Simulation summary

* 3R-Nb<sub>2</sub>CS<sub>2</sub>, sheet, 1L nanosheet: PET-OMAD-S (machine-learned potential) (remark: doubtful: it includes the strain energy of another functional's geometry) energy of formation -1.0 eV per atom
* cubic AlOs<sub>2</sub>Ta (space group Fm-3m): PBE (remark: doubtful: it includes the strain energy of another functional's geometry) energy of formation -0.5 eV per atom
* monoclinic Sn<sub>4</sub>S<sub>6</sub>TeSe (space group Pm): PET-OMat-S (machine-learned potential) (remark: doubtful: it includes the strain energy of another functional's geometry) energy of formation -0.3 eV per atom
* CaPbB4C4 (space group I422): SevenNet-0 (machine-learned potential) energy of formation -0.1 eV per atom
* hexagonal Co<sub>5</sub>Gd (space group P6/mmm): r2SCAN (remark: doubtful: it includes the strain energy of another functional's geometry) energy of formation 0.0 eV per atom
* Ga<sub>2</sub>InSe<sub>3</sub>, sheet: PET-OMAD-S (machine-learned potential) energy of formation -0.5 eV per atom
* ZrSnTe4 (space group C2/m): rVV10 energy of formation -0.4 eV per atom
* tetragonal IrRuSi<sub>2</sub> (space group P4/mmm): PBEsol energy of formation -0.5 eV per atom
* NaLiCl2 (space group P4/mmm): PBE (remark: doubtful: it includes the strain energy of another functional's geometry) energy of formation -1.8 eV per atom
* Pd2TeSe3 (space group P21): rev-vdW-DF2 energy of formation -0.2 eV per atom
* monoclinic Sn<sub>2</sub>Hf<sub>2</sub>Se<sub>7</sub>S (space group Cm): vdW-DF-cx (remark: doubtful: it includes the strain energy of another functional's geometry) energy of formation -0.9 eV per atom
* hexagonal SnGaAg<sub>6</sub> (space group P-6m2): r2SCAN energy of formation 0.0 eV per atom